Calculated properties

formula & space group & theory & calculated bandgap [eV] \\
\hline
C2HfO5 & P-1 & r²SCAN+rVV10 & 0.00 \\
Zn3NiS5 & Cm & r²SCAN+rVV10 & 0.00 \\